First-principles data

When Pb on Al's site in α-AlF3 (R-3c) is calculated with HSE06 hybrid DFT, the shortest Pb–F separation, defect charge +1 is 2.01 Å, the displacement of Pb from the lattice site in charge state +1 is 0.01 Å, the shortest Pb–F separation, defect charge 0 is 2.15 Å, the displacement of Pb from the lattice site in charge state 0 is 0.00 Å, the shortest Pb–F separation, defect charge -1 is 2.27 Å and the displacement of Pb from the lattice site in charge state -1 is 0.36 Å.